According to GGA-PBE, Ag3CuIn8 (C222) (-2.4% uniaxial strain along [100], other dimensions held) has a density of states within about 0.4 eV of the Fermi level of 0.394 states/eV per atom and a uniaxial stress, positive in tension of -1.547 GPa.

At the GGA-PBE level, a 2D sheet of ordered MoZrSe$_{1.5}$Te$_{2.5}$ shows a density of states within about 0.2 eV of the Fermi level of 0.678 states/eV per atom.